Simulation summary

LDA run on TiNbCr4 in F-43m finished: volume = 12.9 Å³/atom
mBEEF run on MgPb3SnS5 in R3m, no. 160 finished: volume = 24.4 Å³/atom